Computed values

| Crystal | System | Functional | Remark | log K value for the reaction at 25 °C | Standard Gibbs free energy of reaction at 25 °C [kJ/mol] |
|---|---|---|---|---|---|
| [B(OH)3](aq) + C2H5NO2(aq) = [B(C2H4NO2)(OH)2](aq) + H2O | ligand, in any protonation state: glycinate | ωB97M-V/SMD//B3LYP-D4 with 12 explicit outer waters | not checked against measurements, and ωB97M-V/SMD's mean absolute error on binding constants is 1.8 log units | -2.7 | 15.4 |